PW91 predicts that rhombohedral ordered Ga0.75Al0.25P0.75As0.25 [R3m, no. 160] (-3% (11-20) biaxial strain) has a hole eff. mass (directional harmonic avg.) of 0.258 mₑ.